First-principles data

| formula | case | functional | remark | result |
|---|---|---|---|---|
| wurtzite AlN with Mg on 16.7% of the cation sites and Zr on 16.7% of the cation sites | (0001) film at +1% biaxial strain, one quasi-random Al32Mg8Zr8N48 cell | PBEsol | the same calculation in r2SCAN+rVV10 missed its lab check | optical permittivity perpendicular to c 5.41; optical permittivity along c 5.70 |
| a-TiO₂ (4.1 OH/nm²) | bis(ethylcyclopentadienyl)ruthenium adsorbed on a full inhibitor layer of aniline (bound by aniline + OH* → C6H6N* + H2O; 2.7 per nm²), surface cell area 1.46 nm² | HSE06-D3(BJ)//r2SCAN+rVV10 | not checked against measurements; one patch of a glass that a learned potential made | molecular adsorption energy (negative if bound) -1.23 eV |
| a-SiO₂ (4.1 OH/nm²) | reaction O-H* + Mo(NtBu)2(NMe2)2 → O-Mo(NtBu)(NHtBu)(NMe2)2* (Mo(NtBu)2(NMe2)2 = bis(tert-butylimido)bis(dimethylamido)molybdenum), at a gas pressure of 10 Pa, in a 1.45 nm² simulation cell | transition-state theory on rev-vdW-DF2//r2SCAN+rVV10 | this method missed its lab check on sticking probabilities; a lower path may exist; one patch of a glass that a learned potential made; the adsorbed and transition states count from slightly different forms of the surface; the product can fall back, so it assumes a further step that takes 1 s; the reference surface relaxed to a lower form; the slab has a lower form; with estimated vibrations | log10 of the net rate per site in s⁻¹, ignoring competing reactions (150 °C) -3.5; log10 of the net rate per site in s⁻¹, ignoring competing reactions (250 °C) -6.9; log10 of the net rate per site in s⁻¹, ignoring competing reactions (350 °C) -9.2; log10 of the net rate per site in s⁻¹, ignoring competing reactions (450 °C) -10.8 |
| the gas-phase reaction WBr6 + H2O → WBr5(OH) + HBr | - | CCSD(T)//PBE0-D3(BJ) | not checked against measurements | reaction enthalpy at 298 K -8.0 kJ/mol |